Calculated properties

DFT-r2SCAN run on tungsten nitride (WN2) (No. 227) finished: mean phonon frequency (W) = 215 cm-1, mean phonon frequency (N) = 492 cm-1
DFT-r2SCAN run on PbSb2O6-type SrSb2O6 (No. 162), at 600 K finished: median speed (heat carriers along the worst direction) = 1.7 km/s, median lifetime (heat carriers along the worst direction) = 7.2 ps
DFT-r2SCAN run on Ba3B6O11(OH)2 (No. 7), at 600 K finished: lattice thermal conductivity = 1.2 W/(m K), isotopically pure lattice thermal conductivity = 1.2 W/(m K), lattice thermal conductivity in 100 nm grains = 1.1 W/(m K), lattice thermal diffusivity = 0.42 mm²/s, isochoric heat capacity = 2.85 MJ/(m³ K), heat capacity weighted anharmonic linewidth percent of frequency = 7.5
DFT-r2SCAN run on silver rhodium sulfide (AgRhS2) (No. 11) finished: vibrational free energy (50 K) = 42 meV/atom, vibrational free energy (100 K) = 38 meV/atom, vibrational free energy (200 K) = 21 meV/atom, vibrational free energy (298 K) = -6 meV/atom, vibrational free energy (600 K) = -128 meV/atom, vibrational free energy (1000 K) = -347 meV/atom
HSE06+SOC run on ThOSe (P4/nmm), holes finished: highest power factor over relaxation time (with a coefficient of at least 100 microvolt per K, 300 K) = 2.5 ×10¹⁰ W/(m K² s), highest power factor over relaxation time (with a coefficient of at least 100 microvolt per K, 600 K) = 13 ×10¹⁰ W/(m K² s)
DFT-r2SCAN run on Ca3SeS2 (P-3m1), at 300 K finished: lattice thermal conductivity (a) = 11 W/(m K), lattice thermal conductivity (b) = 11 W/(m K), lattice thermal conductivity (c) = 9.1 W/(m K)
DFT-r2SCAN run on Cu2MgSiS4 (I-42m), at 600 K finished: frequency below which heat is carried in 100 nm grains (50%) = 51 cm-1, frequency below which heat is carried in 100 nm grains (90%) = 153 cm-1
r²SCAN+rVV10 run on AgIn2AsSe2 (No. 119) (remark: without LO-TO splitting) finished: top optical phonon = 223 cm-1
r²SCAN+rVV10 run on barium indium titanium sulfide (Ba2InTiS5) (No. 36), at 300 K finished: frequency below which heat is carried (50%) = 39 cm-1, frequency below which heat is carried (90%) = 125 cm-1
r²SCAN+rVV10 run on orthorhombic SiS2 (No. 72) finished: mean phonon frequency (Si) = 393 cm-1, mean phonon frequency (S) = 260 cm-1
r²SCAN and HSE06 run on Ba5Ru2O9Br2 (No. 194) finished: electronic permittivity = 3.71, ionic permittivity = 8.72, refractive index = 1.93, birefringence = 0.062, reflectance below the gap = 0.100, electronic polarisability = 43.3 Å³ per formula unit
r²SCAN+rVV10 and r²SCAN run on CuGaGeTe4 (No. 82) finished: elastic constant (C16) = 0.1 GPa
DFT-r2SCAN run on zinc sulfide (ZnS) (No. 186), at 300 K finished: median free path (heat carriers) = 300 nm, median speed (heat carriers) = 2.5 km/s, median lifetime (heat carriers) = 92 ps
r²SCAN+rVV10 run on ordered Mg0.5Zn0.5Se (No. 156), at 300 K finished: frequency below which heat is carried in 100 nm grains (50%) = 65 cm-1, frequency below which heat is carried in 100 nm grains (90%) = 116 cm-1
HSE06+SOC run on BaS4O13 (No. 15), electron carriers finished: highest power factor over relaxation time (300 K) = 3.4 ×10¹⁰ W/(m K² s), highest power factor over relaxation time (600 K) = 8.3 ×10¹⁰ W/(m K² s), highest power factor over relaxation time (900 K) = 12 ×10¹⁰ W/(m K² s)
r²SCAN+SOC run on K3MoO3(PO4) (C2/m), electrons (remark: The electrons are so heavy that they may hop rather than move in bands, which the calculation assumes) finished: Seebeck coefficient at 300 K (doping 1e+18 per cm³) = -710 μV/K, Seebeck coefficient at 300 K (doping 1e+19 per cm³) = -512 μV/K, Seebeck coefficient at 300 K (doping 1e+20 per cm³) = -313 μV/K, Seebeck coefficient at 300 K (doping 1e+21 per cm³) = -114 μV/K
DFT-HSE06 run on Fe3Sb2O4Br4 (No. 64) finished: electronic permittivity = 4.04, refractive index = 2.01, birefringence = 0.164, reflectance below the gap = 0.113, electronic polarisability = 33.9 Å³ per formula unit
DFT-r2SCAN run on MgPt3(SO4)6 (R3) finished: isochoric specific heat at 298 K = 0.456 J/(g K)
DFT-r2SCAN run on ordered Ge0.25Si0.75O2 (No. 154), at 600 K finished: lattice thermal conductivity (a) = 2.0 W/(m K), lattice thermal conductivity (b) = 2.0 W/(m K), lattice thermal conductivity (c) = 3.9 W/(m K)
DFT-r2SCAN run on strontium aluminum sulfide (SrAl2S4) (No. 66) finished: static permittivity = 8.0
DFT-HSE06 run on magnesium iron oxide (Mg3Fe2O7) (No. 36) finished: electronic permittivity = 6.97, refractive index = 2.64, birefringence = 0.286, reflectance below the gap = 0.203, electronic polarisability = 18.6 Å³ per formula unit
r²SCAN+SOC run on potassium aluminum fluoride (KAlF4) (No. 123), electron carriers finished: Seebeck coefficient at 300 K (doping 1e+18 per cm³) = -417 μV/K, Seebeck coefficient at 300 K (doping 1e+19 per cm³) = -225 μV/K, Seebeck coefficient at 300 K (doping 1e+20 per cm³) = -75 μV/K
HSE06+SOC run on Ga7AlO12 (P-1), electrons finished: Seebeck coefficient at 900 K (doping 1e+18 per cm³) = -478 μV/K, Seebeck coefficient at 900 K (doping 1e+19 per cm³) = -283 μV/K, Seebeck coefficient at 900 K (doping 1e+20 per cm³) = -114 μV/K
DFT-r2SCAN run on zircon GdVO4 finished: vibrational free energy (50 K) = 70 meV/atom, vibrational free energy (100 K) = 68 meV/atom, vibrational free energy (200 K) = 58 meV/atom, vibrational free energy (298 K) = 41 meV/atom, vibrational free energy (600 K) = -48 meV/atom, vibrational free energy (1000 K) = -221 meV/atom